Simulation summary

1. the aqueous equilibrium [Ru(OH)(H2O)5]²⁺ ⇌ [Ru(OH)2(H2O)4]⁺ + H⁺: r2SCAN-D4/SMD//B3LYP-D4 with no outer waters and a literature proton hydration energy (remark: the same calculation in ωB97M-V/SMD missed its lab check; the method's mean absolute error on like measurements is 4.0 log units) pK_a at 25 °C -0.9
2. aqueous deprotonation reaction [Ni(CH2N5)(H2O)5]⁺ → [Ni(CH2N5)(OH)(H2O)4] + H⁺, ligand, in any protonation state: 5-aminotetrazolate: PBE0-D3(BJ)/SMD//B3LYP-D4 with no outer waters and a literature proton hydration energy (remark: the same calculation in ωB97M-V/SMD missed its lab check; the method's mean absolute error on like measurements is 4.1 log units) pK_a at 25 °C 13.3
3. the aqueous equilibrium C5H9NO2 ⇌ C5H8NO2⁻ + H⁺, ligand, in any protonation state: L-prolinate: LC-ωPBE-D3(BJ)/SMD//B3LYP-D4 with no outer waters and a literature proton hydration energy (remark: the same calculation in ωB97M-V/SMD missed its lab check; the method's mean absolute error on like measurements is 3.8 log units) pK_a at 25 °C 14.2
4. loss of H⁺ from [TiCl(OH)(H2O)4]²⁺ to form [TiOCl(H2O)4]⁺ in aqueous solution: DLPNO-CCSD(T)/CBS//B3LYP-D4 plus ωB97M-V/SMD solvation with no outer waters and a literature proton hydration energy (remark: the same calculation in ωB97M-V/SMD missed its lab check; the method's mean absolute error on like measurements is 4.4 log units) pK_a at 25 °C -16.3